compound  symmetry  functional  ħω_p [eV]  √⟨v_F²⟩ [×10⁵ m/s]  ρ_0 × λ [×10⁻¹⁶ Ω m²]  plasma frequency along the direction where it is lowest [eV]  largest principal plasma frequency [eV]  product of bulk resistivity and mean free path (ρ_0λ) along the optimal axis [×10⁻¹⁶ Ω m²]
NbVPd4  Pmmm  r2SCAN meta-GGA  3.46  3.29  15.4  2.81  3.96  12.6